{"formula": "K₄Se₈Sn₃", "sg": "Ccce", "xc": "DD-r2SCANH with spin-orbit coupling", "calculated bandgap [eV]": 2.9}
{"formula": "CaSe₃", "sg": "P-42₁m", "xc": "DFT-HSE06", "calculated bandgap [eV]": 1.8}
{"formula": "BrCrO", "sg": "Pmmn", "xc": "DFT-HSE06", "calculated bandgap [eV]": 2.8}
{"formula": "Ag₂GeS₂Te", "sg": "Cmc2₁", "xc": "DFT-HSE06", "calculated bandgap [eV]": 1.4}